1. ordered Li$_{0.5}$Na$_{0.5}$BiTe$_{2}$ (P2/m): r2SCAN unit-cell parameter a 7.702 Å, cell length b 4.445 Å, cell length c 7.787 Å, density ρ 6.320 g/cm3, mean nearest-neighbour distance 3.143 Å
2. plutonium oxyfluoride (P4/nmm): PBEsol unit-cell parameter a 3.911 Å, cell length c 5.638 Å, density ρ 10.74 g/cm3, mean nearest-neighbour distance 2.376 Å; vs lab value: a = 4.05, c = 5.72 Å (PbFCl type); PuOF (fcc, Fm-3m): density = 9.76 g/cm³
3. cubic Cs2InBiI6 (Fm-3m): HSE06 unit-cell parameter a 12.65 Å, density ρ 4.437 g/cm3, mean nearest-neighbour distance 3.370 Å, min. Bi–1NN distance 3.073 Å, distance from Bi to its farthest first-shell neighbor 3.073 Å
4. Ca3ZnO (Pm-3m): r2SCAN unit-cell parameter a 4.803 Å, density ρ 3.021 g/cm3, mean nearest-neighbour distance 2.601 Å, min. O–1NN distance 2.402 Å, distance from O to its farthest first-shell neighbor 2.402 Å